First-principles data

Crystal; Symmetry; System; Theory; Result
cubic VMg₂O₄; No. 227; spins ferromagnetic; LDA; magnetic moment per atom 0.1 μB per atom
monoclinic barium bismuth oxide; No. 12; +4.5% shear strain between [010] and [001]; PBEsol; computed bandgap 0.0 eV